Computed values

a parallel bilayer of H-WTe2 on ZrS2 in AbC CaC stacking (anion positions in capital letters, lowest plane first, strained to remove the lattice mismatch) was studied in r2SCAN+rVV10 (remark: not checked against measurements; rough, as the gap is nearly or fully closed), where its energy relative to AbC AbA stacking equals 81.31 meV per unit cell, its interlayer spacing d (between the facing atomic planes) equals 3.847 Å and its out-of-plane potential difference (top minus bottom, in vacuum) equals 454.0 mV.